Sb₃GaSe₄Te₂ [Cm, No. 8] by r²SCAN+D3(BJ) → avg. interlayer spacing 9.679 Å
GeP [C2/m, No. 12] by PBE+D3(BJ) → avg. interlayer spacing 5.973 Å
W₂Se₃Te [P2₁/m, No. 11] by PBE+D3(BJ) → avg. interlayer spacing 6.562 Å
TaSnSe₂S₂ [Pm, No. 6] by PBE+D3(BJ) → avg. interlayer spacing 5.805 Å